Simulation summary

With transition-state theory on r²SCAN+rVV10, we obtain for one Ne atom in SiO2 (amorphous, low density) (remark: not checked against measurements; the glass is a bond-switching model; may be far too high, as there is hardly a barrier; uncertain by an order of magnitude or more; a real film may be far more permeable; in some cells the barrier is only a lower bound for its path, or a lower path may be missing, or the top is approximate, as no saddle converged) a log10 of the permeability in mol/(m s Pa) (dilute gas, 25 °C, median over 5 cells) of -11.6, a log10 of the permeability in mol/(m s Pa) (dilute gas, 200 °C, median over 5 cells) of -11.9, a log10 of the permeability in mol/(m s Pa) (dilute gas, 400 °C, median over 5 cells) of -12.1 and a log10 of the permeability in mol/(m s Pa) (dilute gas, 900 °C, median over 5 cells) of -12.2.

With transition-state theory on r²SCAN+rVV10, we obtain for one Cl2 molecule in porous organosilicate glass (SiCOH) with two methyl groups to three Si (modelled as Si27C18O45H54) (at one cell's bottleneck, centred 2.77 Å from the nearest atom of the undisturbed glass, closest contact Cl to H 2.62 Å) (remark: not checked against measurements; the glass is a bond-switching model; for the intact gas, which may also react with the glass; a lower path may be missing; the top is approximate, as no saddle converged; uncertain by an order of magnitude or more; a real film may be far more permeable) a log10 of the permeability in mol/(m s Pa) (that cell's, dilute gas, 200 °C) of -12.2 and a log10 of the permeability in mol/(m s Pa) (that cell's, dilute gas, 400 °C) of -12.8.